DFT results

Compound & Case & Theory & Remark & QCC C_Q for In-115 [MHz] \\
\hline
amorphous InGaZnO4 of low density (4.75 g/cm³) & In atom (bonded to 5 O; 3.22 Å from the defect) at interstitial H (charge +1; as a hydroxyl; nearest metals In at 2.7 Å, In at 2.8 Å, Zn at 2.9 Å, In at 3.2 Å and In at 3.6 Å) & HSE06 on r2SCAN geometries & such values missed their lab check, which had only other elements; a learned potential made the glass; includes a lasting rearrangement of the glass & 359 \\